r2SCAN+rVV10 gives Ag substituting for Ge (site 2 of 2) in ScGe2BiSe5 (P3m1) (1 in 8) a D(E) averaged from about 0.4 eV below to about 0.4 eV above EF of 0.129 states/eV per atom. hybrid DFT (HSE06) gives neutral Ru_Rh (next to 2 Pt, 6 Rh and 4 Ru) in monoclinic Ru5Rh4Pt (Pm, no. 6) (40-atom supercell) a D(E) averaged from about 0.4 eV below to about 0.4 eV above EF of 0.887 states/eV per atom. DFT (r2SCAN) predicts that neutral N_C in trigonal Nb4MoCN4 (P3m1, no. 156) (40-atom supercell) has a D(E) averaged from about 0.4 eV below to about 0.4 eV above EF of 0.137 states/eV per atom. r2SCAN+SOC gives As_Sb in cubic SrRu4Sb12 (Im-3, no. 204) (substituted fraction x = 1/24) a D(E) averaged from about 0.4 eV below to about 0.4 eV above EF of 0.589 states/eV per atom. hybrid DFT (HSE06) predicts that a substitutional vanadium impurity at the niobium site in trigonal niobium diboride (P-3m1, no. 164) (substituted fraction x = 1/18) has a D(E) averaged from about 0.4 eV below to about 0.4 eV above EF of 0.292 states/eV per atom. r2SCAN+rVV10 predicts that In_Al in tetragonal YGaAl2 (P4/mmm, no. 123) (substituted fraction x = 1/16) has a D(E) averaged from about 0.4 eV below to about 0.4 eV above EF of 0.318 states/eV per atom. hybrid DFT (HSE06) predicts that neutral V_As in tetragonal TiRh5As (P4/mmm, no. 123) (28-atom supercell) has a D(E) averaged from about 0.4 eV below to about 0.4 eV above EF of 0.575 states/eV per atom. DFT (LDA) gives rock-salt zirconium(III) nitride a D(E) averaged from about 0.4 eV below to about 0.4 eV above EF of 0.317 states/eV per atom. DFT (PBEsol) predicts that S substituting for Te (4-fold site) in Sc3Te4 (Pbam) (1 in 16) has a D(E) averaged from about 0.4 eV below to about 0.4 eV above EF of 0.404 states/eV per atom. r2SCAN+rVV10 gives tetragonal Fe3Co4Ge (P4/mmm, no. 123) a D(E) averaged from about 0.4 eV below to about 0.4 eV above EF of 0.326 states/eV per atom, an electron spin polarization in an energy window around EF of -7.34 % and a largest local spin magnetic moment μ_spin of 3.158 Bohr magnetons. N12 gives Hg substituting for Ga in Ta2GaC MAX phase (P63/mmc) (1 in 8) a D(E) averaged from about 0.4 eV below to about 0.4 eV above EF of 0.358 states/eV per atom. hybrid DFT (HSE06) gives tetragonal Ti2FeIr2CuAl2 (P-4m2, no. 115) a D(E) averaged from about 0.4 eV below to about 0.4 eV above EF of 0.263 states/eV per atom.